{"formula": "ordered Sn0.75Si0.25", "sg": "No. 115", "xc": "PET-MAD-S 1.6 (machine-learned potential)", "ΔH_mix from the Fd-3m end members Si and Sn [meV/atom]": 117.3}